Within MACE-MPA-0 (machine-learned potential), a neutral K vacancy in KInH (R-3m) (24-atom cell, from the pure elements) is found to have an E_form of 0.67 eV.
Within r2SCAN+D3(BJ)-ATM, a neutral S-on-Te antisite (next to 4 Cd) in Cd3Zn2S2Te3 (Cm) (30-atom cell, from the pure elements) is found to have an E_form of -0.92 eV.
Within LDA, a neutral missing arsenic atom (v_As) (site 3 of 3) in As3Ga2In4Sb3 (Pm, no. 6) (pure-element reservoirs, 24-atom supercell) (remark: doubtful: it includes the strain energy of another functional's geometry) is found to have an E_form of 2.45 eV.
Within SevenNet-l3i5 (machine-learned potential), the neutral lanthanum self-interstitial (La_i) in Br6LaNaSr (P3, no. 143) (pure-element reservoirs, 27-atom supercell) is found to have an E_form of 0.75 eV.
A neutral missing silicon atom (v_Si) (site 4 of 5) in GeSi5 (P6_3mc, no. 186) (supercell size: 48 atoms, chemical potential limit: Ge-rich) was studied in PET-OMat-S (machine-learned potential) (remark: doubtful: the cell, or its vacuum, may be too small for this result), where its E_form equals 2.87 eV.
A neutral missing silicon atom (v_Si) (14-fold site) in Ge2Si6TaTi3 (C222, no. 21) (pure-element reservoirs, 24-atom supercell) was studied in vdW-DF-cx (remark: doubtful: it includes the strain energy of another functional's geometry), where its E_form equals 2.59 eV.
A neutral V vacancy in a sheet of VCdI4 (36-atom cell, from the pure elements) was studied in MACE-MPA-0 (machine-learned potential), where its E_form equals 0.11 eV.
Within BEEF-vdW, a neutral missing fluorine atom (v_F) (site 3 of 6) in a sheet of Bi2F12Zn (pure-element reservoirs, 30-atom supercell) (remark: doubtful: it includes the strain energy of another functional's geometry) is found to have an E_form of 1.62 eV.
Within r²SCAN, a neutral missing titanium atom (v_Ti) in C3Nb2TaTi (R3m, no. 160) (pure-element reservoirs, 28-atom supercell) is found to have an E_form of 6.56 eV.
Within r²SCAN, the neutral antimony self-interstitial (Sb_i) in AlSb4SnZr10 (C2, no. 5) (pure-element reservoirs, 32-atom supercell) is found to have an E_form of 3.28 eV.
Within r²SCAN, a neutral missing indium atom (v_In) (5-fold site) in a sheet of BiIn3Te6 (pure-element reservoirs, 40-atom supercell) (remark: doubtful: the cells may differ in a second way, such as a distortion that only some of them made, so their differences needn't come from the stated change) is found to have an E_form of 0.95 eV.
Within GGA-PBEsol, a neutral missing nickel atom (v_Ni) (12-fold site) in ordered Hf0.5Ti0.5NiSi (Pmn2_1, no. 31) (pure-element reservoirs, 24-atom supercell) is found to have an E_form of 2.52 eV.
Within HSE06, a neutral interstitial hydrogen atom (H_i) in GaMgPd2 (P4/mmm, no. 123) (pure-element reservoirs, 32-atom supercell) (remark: doubtful: it includes the strain energy of another functional's geometry) is found to have an E_form of 0.72 eV.
A neutral interstitial hydrogen atom (H_i) in ordered Mg0.5Zn0.5O (Pmc2_1, no. 26) (pure-element reservoirs, 32-atom supercell) was studied in MS0 (remark: doubtful: it includes the strain energy of another functional's geometry), where its E_form equals 1.98 eV.
A neutral missing palladium atom (v_Pd) (next to 2 As) in As2Pd8Pt (P-1, no. 2) (pure-element reservoirs, 33-atom supercell) was studied in HSE06 (remark: doubtful: it includes the strain energy of another functional's geometry), where its E_form equals 1.27 eV.
Within r2SCAN+SOC, a neutral missing bismuth atom (v_Bi) in Bi4SY5 (I4/m, no. 87) (pure-element reservoirs, 30-atom supercell) (remark: doubtful: it includes the strain energy of another functional's geometry) is found to have an E_form of 3.22 eV.
A neutral missing copper atom (v_Cu) in Cu2HfSc3 (P4/mmm, no. 123) (pure-element reservoirs, 24-atom supercell) was studied in N12 (remark: doubtful: it includes the strain energy of another functional's geometry), where its E_form equals 1.17 eV.
Within TM, a neutral Rh vacancy in Mg4Rh2Ag3 (P-3m1) (36-atom cell, from the pure elements) (remark: doubtful: it includes the strain energy of another functional's geometry) is found to have an E_form of 1.18 eV.
A neutral missing nitrogen atom (v_N) (site 1 of 5) in CHf8N7 (P2/m, no. 10) (pure-element reservoirs, 32-atom supercell) was studied in PET-OMat-S (machine-learned potential), where its E_form equals 3.31 eV.
Within GGA-PBEsol, a neutral missing strontium atom (v_Sr) (next to 12 Sr) in ordered Sr0.375Ca0.625 (R-3m, no. 166) (supercell size: 32 atoms, chemical potential limit: Ca-rich) is found to have an E_form of 1.03 eV.
Within GGA-PBEsol, a neutral missing nickel atom (v_Ni) in Ni2ScZn (P4/mmm, no. 123) (pure-element reservoirs, 32-atom supercell) is found to have an E_form of 1.17 eV.
Within mBEEF, a neutral interstitial hydrogen atom (H_i) in BiCa2Pd3 (R-3m, no. 166) (pure-element reservoirs, 24-atom supercell) (remark: doubtful: it includes the strain energy of another functional's geometry) is found to have an E_form of -0.04 eV.
A neutral missing nickel atom (v_Ni) in Ni4Sb4Sr3 (I-42m, no. 121) (pure-element reservoirs, 33-atom supercell) was studied in GGA-PBEsol, where its E_form equals 0.45 eV.
Within GGA-PBEsol, a neutral missing magnesium atom (v_Mg) (13-fold site) in Ag4Mg6Y (P-6m2, no. 187) (pure-element reservoirs, 33-atom supercell) (remark: doubtful) is found to have an E_form of 1.37 eV.